Compound	Space group	Case	Theory	Remark	Result
titanium niobium vanadium nitride Ti$_{2}$Nb$_{2}$VN$_{5}$	I4mm, no. 107	-	BLYP	-	density of states within about 0.2 eV of the Fermi energy 0.575 states/eV per atom
vanadium sulfide VS$_{2}$	-	2D slab	PBE	doubtful	density of states within about 0.2 eV of the Fermi energy 0.671 states/eV per atom; highest spin magnetic moment among all atomic sites 0.293 Bohr magnetons
fcc Nb	-	-	PBE	-	density of states within about 0.2 eV of the Fermi energy 1.521 states/eV per atom; average v$_{F}$ 4.930 10⁵ m/s
Au-In-Sn compound AuInSn	Cm, no. 8	-	LDA	-	density of states within about 0.2 eV of the Fermi energy 0.332 states/eV per atom
tungsten sulfide WS$_{2}$	-	2D slab, uniaxially strained by +6% along a shortest lattice vector	rSCAN	-	density of states within about 0.2 eV of the Fermi energy 0.330 states/eV per atom
vanadium hydride V$_{2}$H	C222, no. 21	(100) biaxial strain, ε = -1.6%	r2SCAN	-	density of states within about 0.2 eV of the Fermi energy 0.618 states/eV per atom; average v$_{F}$ 3.458 10⁵ m/s; strain energy E$_{s}$ 5.640 meV atom⁻¹; mean in-plane normal stress in the tension-positive convention -6.106 GPa
Ga$_{2}$NP	P3m1, no. 156	-	r2SCAN	-	density of states within about 0.2 eV of the Fermi energy 0.059 states/eV per atom; Voigt–Reuss–Hill shear modulus 63.54 GPa; Young's modulus (Voigt–Reuss–Hill average) 161.2 GPa; single-crystal elastic constant C11 193.9 GPa; single-crystal elastic constant C12 81.02 GPa; single-crystal elastic constant C13 57.60 GPa
TaNbCN	R3m, no. 160	-	PBE	-	density of states within about 0.2 eV of the Fermi energy 0.293 states/eV per atom; average v$_{F}$ 7.786 10⁵ m/s
molybdenum chromium carbide MoCrC$_{2}$	P6$_{3}$/mmc, no. 194	-	WC	doubtful: the average over energy may be far from the value at the Fermi level itself, and can even change the other way	density of states within about 0.2 eV of the Fermi energy 0.311 states/eV per atom
CuSb2GaTe5	P3m1	+3.6% biaxial strain in the (0001) plane, other dimensions held	PBE+D3(BJ)	-	density of states within about 0.2 eV of the Fermi energy 0.338 states/eV per atom; mean in-plane normal stress in the tension-positive convention 3.422 GPa
V2MoReS8	-	sheet	PBE	-	density of states within about 0.2 eV of the Fermi energy 0.383 states/eV per atom
GePb$_{3}$C$_{3}$Sn	Pm, no. 6	(100) biaxial strain, ε = +2%	PBEsol	-	density of states within about 0.2 eV of the Fermi energy 0.190 states/eV per atom; strain energy E$_{s}$ 7.654 meV atom⁻¹; mean in-plane normal stress in the tension-positive convention 2.966 GPa